HSE06 predicts that a complex of a Ca-on-Zr substitution and a Cl-on-O substitution in monoclinic zirconium oxide (P21/c) (remark: the host may rearrange around Ca_Zr–Cl_O(+1)) has a metastable transition level above valence band (+1/0) of 1.51 eV and a metastable transition level below conduction band (+1/0) of 3.69 eV.
r²SCAN gives the neutral Ca vacancy in Ca5Ir3O12 (P-62m) (site 3f at 0.28 0 0, Ca-rich) a unrelaxed formation energy of 7.59 eV and a change of net moment of 0.2 μB.